Simulation summary

| Formula | Space group | System | Method | Remark | Result |
|---|---|---|---|---|---|
| α-BeO | - | O vacancy, charge state 0, orientational average | r²SCAN + T-matrix and Boltzmann transport | this method missed its lab check; a lower structure may have been missed; this charge state may not be the stable one | defect concentration nd that lowers κL by 10% at 300 K 1.6e+19 cm^-3; defect concentration nd that lowers κL by 50% at 300 K 2.2e+20 cm^-3 |
| 3C-SiC | - | tantalum replacing silicon (Ta_Si), defect charge +1, carrier-phonon scattering not included | HSE06 (partly with r²SCAN force constants) + T-matrix and Boltzmann transport | the same calculation in r2SCAN missed its lab check on dopants that give free carriers; the defect's scattering is probably a little low; from a small supercell, whose images affect the defect strongly | defect concentration nd that lowers κL by 10% at 300 K 1.1e+18 cm^-3; defect concentration nd that lowers κL by 50% at 300 K 3.2e+19 cm^-3 |
| wurtzite ZnO | P63mc | Au on Zn's site, charge -1, Au relaxed off the site, no free-carrier scattering, averaged over directions | r²SCAN + T-matrix and Boltzmann transport | this method missed its lab check on dopants that give free carriers; the defect's scattering is probably a little low | defect concentration nd that lowers κL by 10% at 300 K 4.7e+18 cm^-3; defect concentration nd that lowers κL by 50% at 300 K 9.1e+19 cm^-3 |
| zinc-blende InP | F-43m | Sb on In's site, charge +2, no free-carrier scattering | HSE06 (partly with r²SCAN force constants) + T-matrix and Boltzmann transport | the same calculation in r2SCAN missed its lab check on dopants that give free carriers; the defect's scattering is probably a little low | defect concentration nd that lowers κL by 10% at 300 K 1.4e+19 cm^-3; defect concentration nd that lowers κL by 50% at 300 K 2.1e+20 cm^-3 |
| zinc-blende AlP | F-43m | Be on Al's site, charge -1, no free-carrier scattering | PBEsol (partly with r²SCAN force constants) + T-matrix and Boltzmann transport | the same calculation in r2SCAN missed its lab check on dopants that give free carriers; the defect's scattering is probably a little low | defect concentration nd that lowers κL by 10% at 300 K 4.8e+19 cm^-3; defect concentration nd that lowers κL by 50% at 300 K 8.1e+20 cm^-3 |
| wurtzite AlN | - | hydrogen replacing nitrogen (H_N), charge state +2, free-carrier scattering neglected, directionally averaged | PBEsol (partly with r²SCAN force constants) + T-matrix and Boltzmann transport | the same calculation in r2SCAN missed its lab check on dopants that give free carriers; the defect's scattering is probably a little low | defect concentration nd that lowers κL by 10% at 300 K 5.6e+18 cm^-3; defect concentration nd that lowers κL by 50% at 300 K 8.5e+19 cm^-3 |
| C | Fd-3m | interstitial Cl, charge -1, no free-carrier scattering | PBEsol (partly with r²SCAN force constants) + T-matrix and Boltzmann transport | the same calculation in r2SCAN missed its lab check on dopants that give free carriers; from a small supercell, whose images affect the defect strongly | defect concentration nd that lowers κL by 10% at 300 K 1.5e+18 cm^-3; defect concentration nd that lowers κL by 50% at 300 K 2.1e+19 cm^-3 |
| zinc-blende BN | - | lanthanum replacing boron (La_B), neutral charge state | r²SCAN + T-matrix and Boltzmann transport | this method missed its lab check | defect concentration nd that lowers κL by 10% at 300 K 2.2e+18 cm^-3; defect concentration nd that lowers κL by 50% at 300 K 3.6e+19 cm^-3 |
| ZnInGaO4 | R3m | P on O's site, ordered model, (3 Ga + 1 Zn)-coordinated O site, charge -1, no free-carrier scattering, averaged over directions | HSE06 (partly with r²SCAN force constants) + T-matrix and Boltzmann transport | the same calculation in r2SCAN missed its lab check on dopants that give free carriers; the defect's scattering is probably a little low; the real, disordered material conducts heat much less well | defect concentration nd that lowers κL by 10% at 300 K 1.2e+19 cm^-3; defect concentration nd that lowers κL by 50% at 300 K 2.8e+20 cm^-3 |
| alpha-Al2O3 | R-3c | antimony replacing aluminum (Sb_Al), q = -2, Sb displaced from the lattice site, without electron-phonon scattering, isotropic average | HSE06 (partly with r²SCAN force constants) + T-matrix and Boltzmann transport | the same calculation in r2SCAN missed its lab check on dopants that give free carriers; the defect's scattering is probably a little low; may not be converged in the phonon mesh; the change in the bonds probably reaches beyond the atoms calculated | defect concentration nd that lowers κL by 10% at 300 K 1.1e+19 cm^-3; defect concentration nd that lowers κL by 50% at 300 K 1.8e+20 cm^-3 |
| w-InN | - | phosphorus replacing nitrogen (P_N), charge state 0, orientational average | HSE06 (partly with r²SCAN force constants) + T-matrix and Boltzmann transport | the same calculation in r2SCAN missed its lab check | defect concentration nd that lowers κL by 10% at 300 K 1e+19 cm^-3; defect concentration nd that lowers κL by 50% at 300 K 1.6e+20 cm^-3 |
| MgO | Fm-3m | Co on Mg's site, neutral, 3 unpaired electrons | HSE06 (partly with r²SCAN force constants) + T-matrix and Boltzmann transport | the same calculation in r2SCAN missed its lab check; leaves out scattering by the defect's spin or reorientation | defect concentration nd that lowers κL by 10% at 300 K 5.1e+19 cm^-3 |
| β-Ga2O3 | C2/m | Y on Ga's site, octahedral Ga site, neutral, averaged over directions | HSE06 (partly with r²SCAN force constants) + T-matrix and Boltzmann transport | the same calculation in r2SCAN missed its lab check | defect concentration nd that lowers κL by 10% at 300 K 6e+19 cm^-3 |
| Si-I | - | gold interstitial (Au_i), defect charge +1, carrier-phonon scattering not included | r²SCAN + T-matrix and Boltzmann transport | this method missed its lab check on dopants that give free carriers; rough, as an atom is too loosely held to be harmonic | defect concentration nd that lowers κL by 10% at 300 K 1.4e+18 cm^-3; defect concentration nd that lowers κL by 50% at 300 K 2.8e+19 cm^-3 |
| diamond-cubic Ge | - | substitutional lithium (Li_Ge), q = -1, 2 unpaired spins, without phonon-carrier scattering | HSE06 (partly with r²SCAN force constants) + T-matrix and Boltzmann transport | the same calculation in r2SCAN missed its lab check on dopants that give free carriers; leaves out scattering by the defect's spin or reorientation; rough, as its electronic state depends on the k-points; rough, as an atom is too loosely held to be harmonic | defect concentration nd that lowers κL by 10% at 300 K 2.5e+18 cm^-3; defect concentration nd that lowers κL by 50% at 300 K 4.5e+19 cm^-3 |
| bixbyite In2O3 | - | tantalum replacing indium (Ta_In), C2 site of the In sublattice, net charge +2, ignoring scattering by free electrons and holes | r²SCAN + T-matrix and Boltzmann transport | this method missed its lab check on dopants that give free carriers; the defect's scattering is probably a little low | defect concentration nd that lowers κL by 10% at 300 K 1e+20 cm^-3 |
| zinc-blende BP | - | silicon replacing phosphorus (Si_P), defect charge -1, carrier-phonon scattering not included | r²SCAN + T-matrix and Boltzmann transport | this method missed its lab check on dopants that give free carriers; the change in the bonds probably reaches beyond the atoms calculated | defect concentration nd that lowers κL by 10% at 300 K 1.9e+20 cm^-3 |
| zinc-blende GeSi | F-43m | In on Si's site, ordered model, charge -1, no free-carrier scattering | r²SCAN + T-matrix and Boltzmann transport | this method missed its lab check on dopants that give free carriers; the real, disordered material conducts heat much less well | defect concentration nd that lowers κL by 10% at 300 K 1.6e+18 cm^-3; defect concentration nd that lowers κL by 50% at 300 K 4.1e+19 cm^-3 |
| beta-Si3N4 | P63/m | interstitial As, charge +2, 1 unpaired electron, no free-carrier scattering, averaged over directions | r²SCAN + T-matrix and Boltzmann transport | this method missed its lab check on dopants that give free carriers; the defect's scattering is probably a little low; leaves out scattering by the defect's spin or reorientation; this method makes the pure crystal's conductivity far too high; a defect's relative effect may be much too large; rough, as an atom is too loosely held to be harmonic | defect concentration nd that lowers κL by 10% at 300 K 1.3e+19 cm^-3; defect concentration nd that lowers κL by 50% at 300 K 1.6e+20 cm^-3 |
| hexagonal GaN | - | germanium replacing gallium (Ge_Ga), charge state +1, free-carrier scattering neglected, directionally averaged | r²SCAN + T-matrix and Boltzmann transport | this method missed its lab check on dopants that give free carriers; the defect's scattering is probably a little low | defect concentration nd that lowers κL by 10% at 300 K 8e+19 cm^-3 |
| zinc-blende AlAs | - | zinc interstitial (Zn_i), defect charge +2, carrier-phonon scattering not included | r²SCAN + T-matrix and Boltzmann transport | this method missed its lab check on dopants that give free carriers; the defect's scattering is probably a little low | defect concentration nd that lowers κL by 10% at 300 K 3.5e+18 cm^-3; defect concentration nd that lowers κL by 50% at 300 K 4.8e+19 cm^-3 |
| monoclinic HfO2 | P21/c | vacancy on O's site, fourfold O site, neutral, averaged over directions | r²SCAN + T-matrix and Boltzmann transport | this method missed its lab check; the host's anharmonic force constants fit less well than usual; a lower structure may have been missed; this charge state may not be the stable one | defect concentration nd that lowers κL by 10% at 300 K 1.9e+20 cm^-3 |
| zinc-blende InAs | - | nitrogen replacing arsenic (N_As), neutral charge state | r²SCAN + T-matrix and Boltzmann transport | this method missed its lab check; the host's gap nearly or wholly closes in this functional | defect concentration nd that lowers κL by 10% at 300 K 2.8e+19 cm^-3; defect concentration nd that lowers κL by 50% at 300 K 5e+20 cm^-3 |
| zinc-blende GaSb | F-43m | hydrogen replacing antimony (H_Sb), q = -2, off-site relaxation to a geometry resembling H_i + neighboring vacancy, w/o free-carrier scattering | HSE06 (partly with r²SCAN force constants) + T-matrix and Boltzmann transport | the same calculation in r2SCAN missed its lab check on dopants that give free carriers; the defect's scattering is probably a little low; from a small supercell, whose images affect the defect strongly; rough, as an atom is too loosely held to be harmonic | defect concentration nd that lowers κL by 10% at 300 K 6.9e+17 cm^-3; defect concentration nd that lowers κL by 50% at 300 K 1.4e+19 cm^-3 |